Calculated properties

r²SCAN on HSE06 geometries gives manganese at the gallium position neighboring indium at the gallium position in GaN (gallium(III) nitride) (charge 0, spin 2, about Cs symmetry, nucleus: Ga with 4 N at 1.92 to 1.96 Å, 3.22 Å from the atom with the most spin, mean of 2 alike) a CQ(⁶⁹Ga) of 3.19 MHz and a spin density integrated over the atom's Voronoi cell of 0.014 electrons.